Simulation summary

formula  method  result
NaBr(100)/CuInSe$_{2}$(110) stack, lattice match 3  r²SCAN+rVV10 with HSE06 band edges  valence offset (film less substrate) -2.10 eV; conduction offset (film less substrate) 2.49 eV
rhombohedral Al$_{2}$O$_{3}$(01-12) covered by Si$_{2}$N$_{2}$O(110)  r²SCAN+rVV10  work of separation 3.25 J/m²; shortest distance across 1.68 Å; interface dipole 0.815 eV